compound; symmetry; case; method; remark; formation energy [eV]
Cs4ClI3; Cmmm; neutral Cl interstitial (Cl_{i}), 32 atoms per supercell, pure elements as reference; LDA; doubtful: it includes the strain energy of another functional's geometry; -0.16
InSb2O4Br; P4/mmm; neutral missing In atom (v_{In}), 32 atoms per supercell, pure elements as reference; r2SCAN+D3(BJ); -; 6.46